Computed values

1. vapor-phase conversion of CoCl2 into Co(NH2)2Cl2 via N2H4 oxidative addition: r2SCAN-D4//ωB97X-D3(BJ) (remark: the same calculation in ωB97M-V missed its lab check on transition metals' reaction enthalpies; a ground state's spin is unsure) enthalpy of reaction at 298 K -48.2 kJ mol⁻¹
2. bimolecular gas-phase exchange HfH(CH3O)3 + SiH4 → HfH2(CH3O)2 + SiH3OCH3: CCSD(T)//ωB97X-D3(BJ) (remark: not checked against measurements) enthalpy of reaction at 298 K 105.7 kJ mol⁻¹
3. gas-phase reaction MoO2Br2 + Si(NH2)3 → MoOBr2 + Si(O)(NH2)3, second reactant: a molecular model of a K centre, which is a threefold Si with an unpaired electron; surface modeled: silicon nitride: r2SCAN-D4//ωB97X-D3(BJ) (remark: not checked against measurements; the pair has a much lower bound form, so the molecule may stay on the site instead) enthalpy of reaction at 298 K 112.5 kJ mol⁻¹
4. the gas-phase silylation MoF6 + Si2Cl6 → Mo(SiCl3)F5 + SiCl3F: r2SCAN-D4//ωB97X-D3(BJ) (remark: not checked against measurements) enthalpy of reaction at 298 K -28.7 kJ mol⁻¹
5. gas-phase ligand exchange Sn(CH3)4 + Si(CH3)3(N(CH3)2) → Sn(N(CH3)2)(CH3)3 + Si(CH3)4: r2SCAN-D4//ωB97X-D3(BJ) (remark: not checked against measurements) enthalpy of reaction at 298 K 34.5 kJ mol⁻¹
6. gas-phase reaction SiBr4 + (CH3)2NNH2 → SiBr3NHN(CH3)2 + HBr: PW6B95-D3(BJ)//ωB97X-D3(BJ) enthalpy of reaction at 298 K 3.5 kJ mol⁻¹
7. gas-phase chlorination of the Pt precursor MeCpPtMe3 by TiCl4 to MeCpPtMe2Cl, with Ti(CH3)Cl3 as coproduct: PW6B95-D3(BJ)//ωB97X-D3(BJ) (remark: not checked against measurements) enthalpy of reaction at 298 K 79.0 kJ mol⁻¹
8. gas-phase reaction of RhCl3 with HN(CH3)2 to form Rh(N(CH3)2)Cl2 by proton transfer and HCl elimination: PBE0-D3(BJ)//ωB97X-D3(BJ) (remark: the same calculation in ωB97M-V missed its lab check on transition metals' reaction enthalpies; a ground state's spin is unsure) enthalpy of reaction at 298 K -54.1 kJ mol⁻¹
9. vapor-phase conversion of RhH(PF3)3 into RhH2(SiHCl2)(PF3)3 via SiH2Cl2 oxidative addition: PW6B95-D3(BJ)//ωB97X-D3(BJ) (remark: the same calculation in ωB97M-V missed its lab check on transition metals' reaction enthalpies) enthalpy of reaction at 298 K -88.5 kJ mol⁻¹
10. the gas-phase protolysis Si(CH3)3(N(CH3)2) + CH3SH → Si(CH3)2(N(CH3)2)(SCH3) + CH4: PW6B95-D3(BJ)//ωB97X-D3(BJ) enthalpy of reaction at 298 K -77.5 kJ mol⁻¹
11. gas-phase reaction of HfF4 with HN(CH3)2 to form Hf(N(CH3)2)F3 by proton transfer and HF elimination: PW6B95-D3(BJ)//ωB97X-D3(BJ) (remark: the same calculation in ωB97M-V missed its lab check on transition metals' reaction enthalpies) enthalpy of reaction at 298 K 100.7 kJ mol⁻¹
12. gas-phase reaction TiF4 + PH3 → Ti(PH2)F3 + HF: r2SCAN-D4//ωB97X-D3(BJ) (remark: the same calculation in ωB97M-V missed its lab check on transition metals' reaction enthalpies) enthalpy of reaction at 298 K 152.5 kJ mol⁻¹